According to DFT (PBEsol), InScAl4N6 (Cm) (on the lattice of InGaAl4N6) has an average nearest-neighbor distance ⟨d_NN⟩ of 1.904 Å and an average distance from the Sc site to its 4 nearest neighbors of 2.037 Å.